DFT results

Task: estimate the PBE0-D3(BJ)/SMD//B3LYP-D4 result for the aqueous cleavage of the Si-O bond of Si(OH)2-O in the ring Si(OH)2O(Si(OH)2O)2 (a cluster model of strained SiO2) by acid hydrolysis with H3O⁺ (1 M etchant, 3 more waters treated explicitly, associative channel) (remark: this method missed its lab check; probably too high, as the hydronium must stay beside the bond).
Answer: Gibbs free energy change from the separated reactants to the product complex at 25 °C 30.2 kJ mol⁻¹

Task: estimate the r²SCAN-D4/SMD//B3LYP-D4 result for the aqueous cleavage of the Sn-O bond of Sn(OH)3-OZn(OH)(H2O)2 (a cluster model of an oxide of In, Ga, Zn or Sn, such as IGZO or ITO) by H2O2 (keeping its O-O bond) (extra explicit waters: 3, etchant: 1 M, path: new group binds to the metal first) (remark: this method missed its lab check; includes the metal's uptake of water; the metal may hold too few waters; forms with a further bridge, which can be much lower, were left out).
Answer: Gibbs free energy change from the separated reactants to the product complex at 25 °C -67.0 kJ mol⁻¹

Task: estimate the ωB97M-V/C-PCM//B3LYP-D4 result for the cleavage of the Si–Si bond in the Si cluster model Si(OH)₃-SiH₃ by aqueous F⁻ (1 M etchant, 3 more waters treated explicitly, associative channel) (remark: this method missed its lab check).
Answer: Gibbs free energy change from the separated reactants to the product complex at 25 °C -88.4 kJ mol⁻¹

Task: estimate the r²SCAN-D4/SMD//B3LYP-D4 result for F⁻-induced Ti–O bond scission in the TiO₂ model cluster TiF₃-OTi(OH)₃ in water (extra explicit waters: 3, etchant: 1 M, path: new group binds to the metal first) (remark: this method missed its lab check; includes the metal's uptake of water; the metal may hold too few waters; forms with a further bridge, which can be much lower, were left out).
Answer: Gibbs free energy change from the separated reactants to the product complex at 25 °C -37.5 kJ mol⁻¹

Q: What does ωB97M-V/SMD//B3LYP-D4 give for the wet-etch step in which water, with the help of H₃PO₄(aq), cleaves the Si-O bond of SiF₃-OB(OH)₂ (model cluster for borosilicate glass) (1 M etchant, 3 more waters treated explicitly, associative channel) (remark: this method missed its lab check)?
A: The Gibbs free energy change from the separated reactants to the product complex at 25 °C is 6.5 kJ mol⁻¹.

Q: What does r²SCAN-D4/SMD//B3LYP-D4 give for Si nitride Si-N bond cleavage by H₂PO₄⁻ (Si(OH)₃-N(SiH₃)₂ cluster, aqueous phase) (1 M etchant, 3 more waters treated explicitly, associative channel) (remark: this method missed its lab check)?
A: The Gibbs free energy change from the separated reactants to the product complex at 25 °C is -26.1 kJ mol⁻¹.

Q: What does ωB97M-V/SMD//B3LYP-D4 give for the aqueous cleavage of the Si-N bond of Si(NHSiH3)2F-NHSiH3 (a cluster model of silicon nitride) by HF2⁻ (3 further explicit waters, etchant at 1 mol/L, associative path) (remark: this method missed its lab check)?
A: The Gibbs free energy change from the separated reactants to the product complex at 25 °C is -46.8 kJ mol⁻¹.

Task: estimate the PBE0-D3(BJ)/SMD//B3LYP-D4 result for Si-C bond scission in SiF₃-CH₃ (low-k SiCOH cluster model) by aqueous F⁻ in the presence of NH₄⁺ (with 3 extra water molecules treated explicitly, 1 mol L⁻¹ preassembled etchant, via an associative pathway) (remark: this method missed its lab check).
Answer: Gibbs free energy change from the separated reactants to the product complex at 25 °C -91.4 kJ mol⁻¹